Computed values

Compound & Space group & Case & Method & Result \\
\hline
monoclinic Pd6AgAu3In2 & No. 8 & - & DFT (r2SCAN) & atomic volume 16.5 Å³ per atom \\
LiReCl6 & C2/m & - & hybrid DFT (HSE06) & net spin moment 0.25 Bohr magnetons per atom \\
BaCu2TiO3Se & P1 & - & DFT (r2SCAN) & conduction-band effective mass 1.86 m₀ \\
Ca3NSb & P63/mmc & - & DFT (PBEsol) & elastic stiffness constant C13 8.99 GPa; elastic stiffness constant C33 120.8 GPa; elastic stiffness constant C44 7.37 GPa; Voigt-Reuss-Hill Poisson ratio ν_VRH 0.287 \\
hexagonal ZrTa2AlC2 & No. 194 & - & BEEF-vdW & atomic volume 14.0 Å³ per atom \\
NaScTiPbO6 & R3 & - & PBEsol+U & mean high-frequency relative permittivity 5.600; long-wavelength index of refraction (isotropic average) 2.366; optical birefringence (extraordinary minus ordinary) -0.013 \\
tetragonal TaPt2Ag & No. 123 & - & r²SCAN+SOC & calculated electronic band gap 0.00 eV \\
rhombohedral InBPSb & No. 160 & - & DFT (r2SCAN) & D_calc 5.365 g/cm^3; avg. NN distance r_NN 2.332 Å; length of lattice vector a 3.514 Å; lattice constant c 48.34 Å; average of the 4 shortest interatomic distances from the B site 2.183 Å \\
trigonal Zr3S2Se4 & No. 156 & - & hybrid DFT (HSE06) & calculated minimum vertical band gap 1.720 eV \\
trigonal BaCa2Br6 & No. 162 & +2.4% axial strain in the [0001] direction & DFT (LDA) & strain energy per atom 0.664 meV/atom; σ (uniaxial, tension positive) 0.298 GPa \\
orthorhombic MgCuAl & No. 74 & under 20 GPa pressure & vdW-DF2 & atomic volume 13.8 Å³ per atom \\
orthorhombic NbRuNiCu & No. 47 & - & DFT (r2SCAN) & average Fermi velocity 3.883 10⁵ m/s \\
rhombohedral KMg4Sb3 & No. 166 & - & PET-MAD-S 1.6+D3(BJ) (machine-learned potential) & lowest ω_opt(Γ) (< 0 if imaginary) 56.05 cm⁻¹; average lattice thermal conductivity at 300 K 2.990 W m⁻¹ K⁻¹; lattice thermal conductivity perpendicular to the c axis at 300 K 3.731 W m⁻¹ K⁻¹; lattice thermal conductivity in the c direction at 300 K 1.510 W m⁻¹ K⁻¹; isotropic average of the lattice thermal conductivity tensor at 300 K in the absence of isotopic disorder 3.012 W m⁻¹ K⁻¹ \\
2H-VS2 & P63/mmc & - & rVV10 & average DOS within approximately ±0.2 eV of the Fermi level 0.412 states/eV per atom; spin polarization near the Fermi level -53.47 %; maximum local spin moment 0.786 Bohr magnetons \\
orthorhombic Co4RuWSi4 & No. 65 & - & mBEEF & average DOS within approximately ±0.4 eV of the Fermi level 0.758 states/eV per atom \\
orthorhombic K2Al2Po3Te & No. 42 & - & hybrid DFT (HSE06) & calculated electronic band gap 2.05 eV \\